zinc aluminum sulfide (ZnAl2S4) (space group #227), missing zinc atom
functional: r²SCAN with HSE06 band edges
zero-phonon line for electron capture in charge state +2: 1.95 eV
reorganisation energy λ for electron capture by a centre of charge +2: 1.12 eV
free-to-bound emission peak (radiative electron capture, initial q = +2): 0.83 eV
photoluminescence linewidth at 300 K for recombination of a conduction-band electron with the defect in charge state +2: 0.60 eV

(001)-oriented As1 Ru1 Te1 surface (space group #14), top layer Te, then As, from the bulk band edges
functional: hybrid DFT (HSE06)
E_vac − E_CBM: 3.74 eV